First-principles data

KBiF6 [P-31c, No. 163]
functional: r2SCAN meta-GGA
E_f: -2.4 eV/atom

W2Mo2O11Cl2 [C2, No. 5]
functional: r2SCAN+rVV10
E_f: -2.0 eV/atom

K2PtI4 [P4/mmm, No. 123]
functional: r2SCAN+rVV10
E_f: -1.0 eV/atom

CrMnRuAl [F-43m, No. 216]
functional: r2SCAN meta-GGA
E_f: -0.4 eV/atom

Rb2PtTe [Cmcm, No. 63]
functional: r2SCAN+rVV10
E_f: -0.7 eV/atom

Mn4SiO6 [I-4, No. 82]
functional: r2SCAN+U
E_f: -2.3 eV/atom

TlFe2O5 [P-1]
functional: r2SCAN+U
E_f: -1.2 eV/atom

Ta2CN2 [R-3m, No. 166]
functional: r2SCAN+rVV10
E_f: -0.8 eV/atom

NaLu2NbO6 [R3, No. 146]
functional: HSE06 hybrid DFT
E_f: -3.1 eV/atom

Eu2NiBeSi2 [P-6m2, No. 187]
functional: r2SCAN meta-GGA
E_f: -0.5 eV/atom

LuMnAsSe [Pmmn, No. 59]
functional: r2SCAN meta-GGA
E_f: -1.3 eV/atom

Cs2AgH3 [C2/m, No. 12]
functional: r2SCAN meta-GGA
E_f: -0.2 eV/atom

Ti4NiBe [Cmmm, No. 65]
functional: r2SCAN+rVV10
E_f: -0.2 eV/atom

AlGeS [R-3m, No. 166]
functional: r2SCAN meta-GGA
E_f: -0.7 eV/atom

Ni2Be2As [P-3m1]
functional: DFT (PBE)
E_f: -0.1 eV/atom

LiHgMoO4 [P-1, No. 2]
functional: r2SCAN meta-GGA
E_f: -1.8 eV/atom

Tl5ScO4 [C2/m]
functional: r2SCAN+rVV10
E_f: -1.4 eV/atom

VFeCoGe [F-43m, No. 216]
functional: r2SCAN meta-GGA
E_f: -0.2 eV/atom

Th4Mn6Ge4C3 [Pmmm, No. 47]
functional: r2SCAN meta-GGA
E_f: -0.5 eV/atom

Cs3NiO2(O2)2 [P-1, No. 2]
functional: r2SCAN+U
E_f: -1.1 eV/atom

YPt4Al2 [P4_2/mnm, No. 136]
functional: DFT (PBE)
E_f: -1.0 eV/atom

Al3VO6 [R3, No. 146]
functional: r2SCAN+U
E_f: -3.1 eV/atom

ZrCuSiAs [P4/nmm, No. 129]
functional: r2SCAN meta-GGA
E_f: -0.7 eV/atom

MgNi2Pb [Fm-3m]
functional: r2SCAN meta-GGA
E_f: 0.0 eV/atom

AgCrF5 [C2/c, No. 15]
functional: r2SCAN meta-GGA
E_f: -2.3 eV/atom

YbZn2As2 [P-3m1, No. 164]
functional: r2SCAN meta-GGA
E_f: -0.8 eV/atom

ZnPtO3 [R-3, No. 148]
functional: r2SCAN meta-GGA
E_f: -1.0 eV/atom

BaNi(CO3)2 [R-3, No. 148]
functional: r2SCAN meta-GGA
E_f: -1.9 eV/atom

LuTaO4 [I4_1/a, No. 88]
functional: HSE06+D3
E_f: -3.4 eV/atom

h-ZrRuAs
functional: r2SCAN meta-GGA
E_f: -0.9 eV/atom

MnPd2F6 [P4_2/mnm, No. 136]
functional: HSE06 hybrid DFT
E_f: -1.9 eV/atom

Na3Cu2SbO6 [C2/m]
functional: r2SCAN meta-GGA
E_f: -1.5 eV/atom